Calculated properties

At the r²SCAN level, a sheet of WMoO6 (remark: doubtful) shows an IP of 8.33 eV.
At the LAK level, a sheet of PbBi2Te4 shows an IP of 5.61 eV.
According to PBEsol, a nanosheet of SSeSn (remark: doubtful) has an IP of 5.87 eV.
According to rev-vdW-DF2, a nanosheet of MoSe3TeW (uniaxial Δa/a0 = -1.5%, with a the shortest lattice vector) (remark: doubtful) has an IP of 5.48 eV.
According to PBEsol, a sheet of GeSe has an IP of 4.31 eV.
According to PBEsol+D3, a sheet of BiSbTe3 (-1.5% biaxial strain in its plane) (remark: doubtful) has an IP of 4.94 eV.
At the r²SCAN level, a nanosheet of MoTe4W shows an IP of 4.95 eV.
According to rSCAN, a nanosheet of Cl3Mo (+3.6% equibiaxial in-plane strain) has an IP of 5.76 eV.
At the revTPSS level, a nanosheet of GaInTe2 (remark: doubtful) shows an IP of 5.40 eV.
At the LDA level, a nanosheet of GePb2S4Sn (remark: doubtful) shows an IP of 3.82 eV.
At the PBE level, a nanosheet of GaTe (+2.4% equibiaxial in-plane strain) shows an IP of 5.26 eV.
According to PBE0@PBE, a sheet of ZrSe2 (+2.4% uniaxial strain along a shortest lattice vector) has an IP of 6.29 eV.